Simulation summary

compound & symmetry & functional & result \\
\hline
tetragonal Cu$_4$RhZr$_5$ & #123 & r2SCAN & Bader volume averaged over Zr sites 15.3 Å³; Bader volume averaged over Rh sites 22.1 Å³; Bader volume averaged over Cu sites 18.9 Å³ \\
hexagonal SnAlZr$_4$N$_2$ & #187 & r2SCAN & Bader volume averaged over Zr sites 14.6 Å³; Bader volume averaged over Al sites 24.2 Å³; Bader volume averaged over Sn sites 26.8 Å³; Bader volume averaged over N sites 12.5 Å³ \\
orthorhombic AuPdYCa & #38 & r2SCAN & Bader volume averaged over Ca sites 13.8 Å³; Bader volume averaged over Y sites 17.1 Å³; Bader volume averaged over Pd sites 30.4 Å³; Bader volume averaged over Au sites 32.7 Å³ \\
tetragonal ordered ScHf$_{0.5}$Zr$_2$Ti$_{0.5}$ & #123 & r2SCAN & Bader volume averaged over Sc sites 13.5 Å³; Bader volume averaged over Hf sites 29.2 Å³; Bader volume averaged over Zr sites 25.7 Å³; Bader volume averaged over Ti sites 22.6 Å³ \\
hexagonal Al$_3$Ir$_2$La & #191 & r2SCAN & Bader volume averaged over La sites 21.6 Å³; Bader volume averaged over Ir sites 30.4 Å³; Bader volume averaged over Al sites 8.7 Å³ \\
C24H28N4O4 & P-1 & r2SCAN+rVV10 & Bader volume averaged over C sites 9.4 Å³; Bader volume averaged over H sites 6.2 Å³; Bader volume averaged over O sites 14.8 Å³; Bader volume averaged over N sites 11.4 Å³ \\
monoclinic ThCaRb$_2$S$_4$ & #10 & r2SCAN+rVV10 & Bader volume averaged over Rb sites 27.9 Å³; Bader volume averaged over Ca sites 13.7 Å³; Bader volume averaged over Th sites 21.1 Å³; Bader volume averaged over S sites 34.8 Å³ \\
double perovskite NbYbSr$_2$O$_6$ & - & r2SCAN & Bader volume averaged over Sr sites 16.4 Å³; Bader volume averaged over Yb sites 11.8 Å³; Bader volume averaged over Nb sites 8.8 Å³; Bader volume averaged over O sites 14.1 Å³ \\
TiVSe3 & R-3 & r2SCAN & Bader volume averaged over Ti sites 9.8 Å³; Bader volume averaged over V sites 11.2 Å³; Bader volume averaged over Se sites 27.4 Å³ \\
orthorhombic Ir$_3$Ni$_2$V$_3$ & #71 & r2SCAN & Bader volume averaged over V sites 9.0 Å³; Bader volume averaged over Ni sites 11.3 Å³; Bader volume averaged over Ir sites 17.9 Å³ \\
tetragonal Cu$_3$IrNi$_{12}$ & #123 & r2SCAN & Bader volume averaged over Ni sites 10.6 Å³; Bader volume averaged over Ir sites 15.7 Å³; Bader volume averaged over Cu sites 10.6 Å³ \\
C4H5LiO6 & P21 & r2SCAN+rVV10 & Bader volume averaged over Li sites 3.0 Å³; Bader volume averaged over H sites 3.6 Å³; Bader volume averaged over C sites 5.5 Å³; Bader volume averaged over O sites 16.4 Å³ \\
Ba2SrAg3Bi4 & P-4m2 & r2SCAN+rVV10 & Bader volume averaged over Ba sites 30.6 Å³; Bader volume averaged over Sr sites 20.8 Å³; Bader volume averaged over Ag sites 26.4 Å³; Bader volume averaged over Bi sites 38.9 Å³ \\
Nb3Mn8Ir & P3m1 & r2SCAN & Bader volume averaged over Nb sites 15.6 Å³; Bader volume averaged over Mn sites 12.8 Å³; Bader volume averaged over Ir sites 21.9 Å³ \\
tetragonal AlMg$_{14}$CuO$_{16}$ & #123 & r2SCAN & Bader volume averaged over Cu sites 10.4 Å³; Bader volume averaged over Mg sites 4.5 Å³; Bader volume averaged over Al sites 3.4 Å³; Bader volume averaged over O sites 13.8 Å³ \\
rock-salt lithium hydride & - & r2SCAN & Bader volume averaged over Li sites 3.4 Å³; Bader volume averaged over H sites 12.7 Å³ \\